Simulation summary

the first transition state in the aqueous cleavage of the B-N bond of B(OH)2-NHB(NH2)2 (a cluster model of boron nitride) by HF2⁻, 3 further explicit waters, etchant at 1 mol/L, associative path; at this point: B-F forms by ωB97M-V/SMD//B3LYP-D4 -> B-N Wiberg bond order (bond to the leaving group) 0.85, intrinsic atomic orbital charge on the central B 0.88 e, intrinsic atomic orbital charge on the leaving N -0.86 e, B-F Wiberg bond order (forming bond) 0.26
clean Cu(111) surface, reaction C5H9O2* + H2O → tBuCOOH + OH* at a full inhibitor layer of pivalic acid (bound by tBuCOOH → C5H9O2* + ½ H2; 3.4 per nm²), surface cell area 1.48 nm² by r2SCAN+rVV10 (remark: this method missed its lab check on layers' densities and losses; a higher saddle may lie on the way) -> activation barrier (from the adsorbed state) 0.84 eV, transition-state energy (relative to the separated reactants) -0.35 eV
(001) silicon with HfO2 over an interlayer of SiO2, O atom (bonded to 2 Si at 1.63 Å with an angle of 135°; 2.9 Å into the amorphous SiO2 from the Si/SiO2 interface at the channel's upper face) in a stack by HSE06 ΔSCF (remark: atoms' shifts narrowly missed their lab check; one small model of the interface) -> core-level O 1s binding-energy shift (relative to the mean line inside the amorphous SiO2 on the channel's upper face) 0.02 eV
the gas-phase dissociation IrI(CO)3⁻ → Ir(CO)3⁻ + I by ωB97M-V//ωB97X-D3(BJ) (remark: not checked against measurements) -> dissociation energy at 0 K 2.24 eV
anatase-phase TiO2 in which germanium replaces 5 of the titanium atoms in 8 formula units, SQS, no configurational averaging, zero stress, space group: P2 by r2SCAN+rVV10 (remark: not checked against measurements) -> shortest lattice constant 3.724 Å, middle lattice constant 3.724 Å, longest lattice constant 9.286 Å, volume per formula unit 32.20 Å³, largest displacement from an ideal site 0.06 Å
aqueous [Mg(C2H6O7P2)(H2O)4], octahedral, singlet, ligand bound by 2 phosphoryl O, protonated at alcohol O and phosphoryl O ×2; ligand, in any protonation state: 1-hydroxyethane-1,1-diphosphonate by B3LYP-D4/C-PCM with no outer waters -> O-H bond length of the most positive H 0.970 Å, zero-point energy 542.2 kJ/mol, coordination number of Mg 6
H atom transfer from adsorbed HCHO to the Si-terminated CoSi2(111) surface, leaving HCO* by r2SCAN+rVV10//rev-vdW-DF2 (remark: not checked against measurements) -> reaction energy (each species adsorbed separately) -0.14 eV
monoclinic ZrO2 (P21/c), substitutional molybdenum impurity at the zirconium site (Mo(Zr)), spin state with total moment 1 μB for defect charge +1 and 2 μB for defect charge 0 by HSE (remark: the host also self-traps holes; from an extrapolated curve; such barriers missed their lab check, and real ones can be far lower) -> classical capture barrier from the configuration-coordinate curves (hole capture at charge 0) 0.95 eV
amorphous In-Ga-Zn oxide (In:Ga:Zn = 5:1:3), Zn atom (bonded to 4 O; 3.71 Å from the defect) at an O vacancy holding one H (charge +1; as H on metal; the missing O was bonded to 3 In and 1 Zn; nearest metals Zn at 1.8 Å, In at 2.2 Å, In at 2.3 Å, In at 2.5 Å and In at 3.6 Å) by r²SCAN (remark: such values missed their lab check; a learned potential made the glass) -> quadrupole coupling C_Q of ⁶⁷Zn 18.2 MHz, field-gradient asymmetry η 0.47
anatase TiO2 (I41/amd), substitutional magnesium impurity at the titanium site (Mg(Ti)), charge -1, spin 1/2, about C2v symmetry, nucleus: Mg with 6 O at 2.01 to 2.18 Å, part of the defect, 2.18 Å from the atom with the most spin by PBEsol on HSE06 geometries (remark: this charge is never the stable one; the isotropic part lacks core polarization) -> isotropic ²⁵Mg hyperfine coupling a 1.48 MHz, axial ²⁵Mg hyperfine coupling b (A∥ = a + 2b) -0.22 MHz
gas-phase reaction BH2(OiPr) → BH2(OH) + propene by ωB97M-V//PBE0-D3(BJ) (remark: not checked against measurements) -> activation enthalpy at 298 K (one step) 250.7 kJ/mol, Gibbs energy of activation at 298 K and 1 bar (one step) 246 kJ/mol, Gibbs energy of activation at 500 K and 1 bar (one step) 243 kJ/mol, Gibbs energy of activation at 700 K and 1 bar (one step) 239 kJ/mol
product complex of the gas-phase ligand exchange InCp + AlCl3 → InCl + AlCpCl2, total electron spin 0 by ωB97X-D3(BJ) -> In-C distance (bond that the reaction breaks) 5.37 Å, In-C Mayer bond order (bond that the reaction breaks) 0.00, Al-Cl distance (bond that the reaction breaks) 2.25 Å, Al-Cl Mayer bond order (bond that the reaction breaks) 0.81, In-Cl distance (bond that the reaction forms) 2.88 Å, In-Cl Mayer bond order (bond that the reaction forms) 0.28
isolated system of one neutral manganese atom and one neutral rhodium atom, lowest state found, positive when the dipole vector (− to +) points toward Rh by scalar-relativistic r2SCAN -> dipole moment (2 Å apart) -0.55 D
cubic Y2O3, hydrogen interstitial defect (H(i)), charge +1, atom: O with 1 H at 0.99 Å, 4 Y at 2.36 to 2.68 Å and 1 O at 2.74 Å, 1.0 Å from the defect by HSE06 ΔSCF on r2SCAN geometries (remark: such values missed their lab check; r2SCAN's shift here is within 25% of that measured for like bonds) -> core-level O 1s binding-energy shift (relative to the perfect crystal) 2.85 eV
HfO2(-111) (monoclinic, hydroxylated, 2.3 terminal OH nm⁻² + 2.3 bridging OH nm⁻²), surface O atom (bonded to H and Hf, and to Si of the adsorbate; 0.3 Å above the adsorbate-free surface's top heavy atom) beside intact adsorbed SiCl4, surface coverage 0.76 nm⁻² by r2SCAN on r2SCAN+rVV10 geometries (remark: at best metastable, as a reacted form is lower) -> Bader charge of O (ground state) -1.46 e, Bader charge of O (with the core hole, counting its charge) -1.09 e
F interstitial in amorphous Ga-Zn-O (Ga:Zn = 2:1), -1 charge state, F as fluoride coordinated to three Zn atoms at 1.97, 2.03 and 2.48 Å by r²SCAN (remark: a learned potential made the glass) -> highest harmonic wavenumber of the defect's atoms, with the host held 415 cm-1, Bader charge of that F -0.81 e
lone Ti adatom on a suspended 1H-MoS2 sheet, one layer thick, with a 21.8° tilt boundary of pentagons and heptagons with S-S bonds by HSE06+rVV10 on r2SCAN+rVV10 geometries (remark: the same calculation in r2SCAN+rVV10 missed its lab check) -> binding energy (at its deepest site, against the free atom, positive if bound) 7.10 eV, energy relative to an adatom on the pristine sheet (at its deepest site) -4.88 eV
amorphous 1:4:1 indium-gallium-zinc oxide, Ga atom (neighbours O at 1.83, 1.96, 1.98 and 2.05 Å; H at 1.67 Å; nearest metal Zn at 2.99 Å; 1.67 Å from the defect) at an O vacancy holding one H (charge -1; as H on metal; the missing O was bonded to 3 Ga; nearest metals Ga at 1.8 Å, Ga at 2.0 Å, Ga at 2.3 Å, In at 2.8 Å and Ga at 2.9 Å) by LAK ΔSCF on r2SCAN geometries (remark: not checked against measurements; a learned potential made the glass; metals trap two of the electrons, and in HSE06 such forms are almost never as stable as charge +1; includes a lasting rearrangement of the glass; without the cell's charged background, about 0.2 eV higher per unit of positive charge) -> core-level Ga 2p binding-energy shift (relative to its element's mean in the defect-free film) 0.37 eV
Ir (Fm-3m), free-standing 1.09 nm thick (110) film, slab of 8 atomic layers, ordered Cl adlayer (9.5 atoms/nm²) on the top surface, 300 K, transport along [001] by r²SCAN (remark: not checked against measurements; magnetic here, unlike the bulk, perhaps spuriously; functionals differ widely on its moments; the adsorbed atoms are so close that they probably repel and overlap) -> ballistic conductance per width (Fermi level shifted by -0.2 eV) 13.1 G₀/nm, ballistic conductance per width (Fermi level shifted by -0.1 eV) 12.8 G₀/nm, ballistic conductance per width (Fermi level shifted by +0.1 eV) 15.7 G₀/nm, ballistic conductance per width (Fermi level shifted by +0.2 eV) 15.4 G₀/nm
gaseous SiH2(vinyl), name: dihydrido(vinyl)silicon by PBE0-D3(BJ)//ωB97X-D3(BJ) (remark: not checked against measurements) -> vertical ionization energy 7.92 eV, adiabatic ionization energy 7.24 eV, vertical electron affinity 0.79 eV, adiabatic electron affinity 1.23 eV, anion vertical detachment energy 1.70 eV
alpha-Ga2O3 (R-3c), Zr on Ga's site, charge +1, no free-carrier scattering, 1e20 defects/cm³, 300 K, relaxation-time approximation by HSE06 (partly with r2SCAN force constants) + T-matrix and Boltzmann transport (remark: the same calculation in r2SCAN missed its lab check on dopants that give free carriers; the defect's scattering is probably a little low) -> phonon frequency (below which 50% of the heat is carried) 2.5 THz, phonon mean free path (below which 50% of the heat is carried) 58 nm
Ni-rich APB in CsCl-structure NiAl, boundary plane (1 1 1), APB vector 1/2[1 -1 1] by RPBE (remark: not checked against measurements) -> antiphase boundary energy (at the chemical potential of elemental Al) 1.546 J/m²
surface reaction CCHC(C)O(ads) + O(ads) → CCC(C)O(ads) + OH(ads) on Mo(110) by harmonic transition-state theory on optB88-vdW//rev-vdW-DF2 (remark: the same calculation in rev-vdW-DF2 missed its lab check on barriers) -> log10 of the forward rate constant in s⁻¹ (200 °C, per site at unit coverages) -8.9, log10 of the forward rate constant in s⁻¹ (300 °C, per site at unit coverages) -5.1, log10 of the forward rate constant in s⁻¹ (400 °C, per site at unit coverages) -2.3, log10 of the backward rate constant in s⁻¹ (300 °C, per site at unit coverages) 5.6
clean Ru(0001) surface, tricarbonyl(trimethylenemethane)ruthenium adsorbed, surface cell area 1.01 nm² by transition-state theory on optB88-vdW//r2SCAN+rVV10 (remark: not checked against measurements; the adsorbed molecule has a nearly broken bond) -> Arrhenius activation energy of molecular desorption (250 °C) 3.32 eV, log10 of the rate constant of molecular desorption in s⁻¹ (150 °C) -20.7, log10 of the rate constant of molecular desorption in s⁻¹ (250 °C) -13.1, log10 of the rate constant of molecular desorption in s⁻¹ (350 °C) -8.0, log10 of the rate constant of molecular desorption in s⁻¹ (450 °C) -4.3
amorphous In2O3, In atom (with a share of the trapped electrons; neighbours O at 2.12, 2.19, 2.21 and 2.30 Å; nearest metal In at 2.99 Å; 3.92 Å from the defect) at interstitial H (charge -1; as a hydroxyl; nearest metals In at 2.6 Å, In at 2.7 Å, In at 2.7 Å, In at 3.2 Å and In at 3.2 Å) by r²SCAN (remark: such values missed their lab check, which had only other elements; a learned potential made the glass; it may ionize in a larger cell; metals trap two of the electrons, and in HSE06 such forms are almost never as stable as charge +1; includes a lasting rearrangement of the glass) -> quadrupole coupling C_Q of ¹¹⁵In 155 MHz, field-gradient asymmetry η 0.79
amorphous 1:3:2 indium-gallium-zinc oxide, O atom (neighbours Ga at 1.85 Å (which has 3 O), Ga at 1.87 Å (4 O), In at 2.13 Å (5 O); 3.13 Å from the defect) at an O vacancy holding one H (charge 0; as H on metal; the missing O was bonded to 2 Ga and 1 Zn; nearest metals Ga at 1.7 Å, Ga at 1.8 Å, Zn at 2.0 Å, Ga at 3.5 Å and Zn at 3.6 Å) by r²SCAN (remark: a learned potential made the glass; this form is never the stable one in HSE06) -> net s spin on the atom (in its PAW sphere) 0.006 electrons, net p spin on the atom (in its PAW sphere) 0.055 electrons
gaseous AlCl3(OH2), name: aquatrichloroaluminium by ωB97M-V without VV10//ωB97X-D3(BJ) -> dipole moment 5.12 D
low-density a-InGaZnO4 (ρ = 5.24 g/cm³), O atom (neighbours Ga at 1.80 Å (which has 3 O), Zn at 1.97 Å (4 O), Zn at 2.00 Å (4 O); 2.63 Å from the defect) at an O vacancy (charge +1; the missing O was bonded to 2 Ga and 1 Zn; nearest metals Ga at 1.8 Å, Ga at 1.8 Å, Zn at 2.2 Å, Ga at 3.2 Å and In at 3.4 Å) by r²SCAN (remark: a learned potential made the glass; this form is never the stable one in HSE06) -> net s spin on the atom (in its PAW sphere) 0.005 electrons, net p spin on the atom (in its PAW sphere) 0.056 electrons
in-layer W_int in 2H-WS2 (free-standing monolayer, ε_xx = ε_yy = +4%) by r2SCAN+rVV10 + SOC (remark: such values missed their lab check) -> transition level above valence band (+1/0) -0.13 eV, transition level below conduction band (+1/0) 1.12 eV, transition level relative to the vacuum level (+1/0) -5.81 eV
initially bare α-quartz SiO2(0001), closed by siloxane bridges, after replacing 2.8 O per nm² by 2 Cl each, reaction O(surface) + Cl2(g) → 2 Cl(surface) + 1/2 O2(g), 1.44 nm² cell by rev-vdW-DF2//r2SCAN+rVV10 (remark: not checked against measurements; a rebuilt layer, which a real surface needn't reach) -> mean reaction energy (from zero up to this coverage) 0.84 eV
clean (100) surface of TiN, tetrakis(dimethylamido)molybdenum adsorbed, surface cell area 1.16 nm² by r2SCAN+rVV10 (remark: not checked against measurements; crowded by its periodic images) -> molecular adsorption energy (negative if bound) -3.27 eV
gaseous OsBr⁻, quintet, anion of: osmium monobromide by ωB97M-V//ωB97X-D3(BJ) (remark: the triplet is spin-contaminated, so the true gap may differ much) -> electronic energy of the triplet relative to the quintet 0.60 eV